Task: estimate the r2SCAN+rVV10 result for Tl4Y3NpTe8 in R-3m.
Answer: magnetic moment 0.0 μB per atom

Q: What does r2SCAN+U give for K2Cu3(SeO3)4 in P-1?
A: The magnetic moment is 0.0 μB per atom.

Task: estimate the r²SCAN result for Hf4Co3Ru in I4/mmm.
Answer: magnetic moment 0.4 μB per atom

Task: estimate the r²SCAN result for CrCo5 in C2/m.
Answer: magnetic moment 0.9 μB per atom

Task: estimate the r2SCAN+U result for In2UCl6 in P2_1/c.
Answer: magnetic moment 0.2 μB per atom

Q: What does r2SCAN+U give for Ag2CuP4O12 in C2/c?
A: The magnetic moment is 0.1 μB per atom.

Task: estimate the r2SCAN+U+rVV10 result for V3TeI4Br3 in P1.
Answer: magnetic moment 0.5 μB per atom

Task: estimate the r2SCAN+U result for MgMn2(PO4)2 in P-1.
Answer: magnetic moment 0.0 μB per atom

Q: What does r2SCAN+rVV10 give for C14H18CuMo4N10O13 in P-1?
A: The magnetic moment is 0.0 μB per atom.

Task: estimate the r2SCAN+rVV10 result for KAu2PuBr8 in P-1.
Answer: magnetic moment 0.0 μB per atom

Task: estimate the r2SCAN+U result for K3MoF6 in Fm-3m.
Answer: magnetic moment 0.3 μB per atom

Q: What does r²SCAN give for ZrTi in Amm2?
A: The magnetic moment is 0.0 μB per atom.

Q: What does r²SCAN give for WMnPt14 in P4/mmm?
A: The magnetic moment is 0.0 μB per atom.

Q: What does r²SCAN give for MgV4Rh5 in P4/mmm?
A: The magnetic moment is 0.0 μB per atom.

Task: estimate the r²SCAN result for GaTi5Se8 in P1.
Answer: magnetic moment 0.3 μB per atom

Task: estimate the r²SCAN result for Co5Si3 in P6_3/mcm.
Answer: magnetic moment 0.6 μB per atom

Q: What does r2SCAN+U give for Fe2(HPO3)F2 in Pnma?
A: The magnetic moment is 0.0 μB per atom.

Q: What does r²SCAN give for Sc2Zr3Al3 in Pm?
A: The magnetic moment is 0.0 μB per atom.

Task: estimate the r²SCAN result for Ba5Pd2AlO11 in Pnma.
Answer: magnetic moment 0.1 μB per atom

Task: estimate the r²SCAN result for TlPdF3 in Pm-3m.
Answer: magnetic moment 0.0 μB per atom

Q: What does r2SCAN+U+rVV10 give for CsGeVI6 in C2?
A: The magnetic moment is 0.2 μB per atom.

Q: What does r²SCAN give for HfZrCo2Zn in Imm2?
A: The magnetic moment is 0.0 μB per atom.

Task: estimate the r²SCAN result for Fe2WAl in Fm-3m.
Answer: magnetic moment 0.0 μB per atom

Task: estimate the r2SCAN+rVV10 result for Fr2NpO3 in Cmc2_1.
Answer: magnetic moment 0.0 μB per atom